Simulation summary

| formula | symmetry | case | theory | result |
|---|---|---|---|---|
| CuInGeS₄ | #82 | - | LDA | mean atomic volume 21 Å^3/atom |
| RuTiV₂O₈ | #44 | same cell size and shape as HfTiV₂O₈ | LDA | mean nearest-neighbor separation 1.841 Å; average of the 6 shortest interatomic distances from the Ru site 1.991 Å |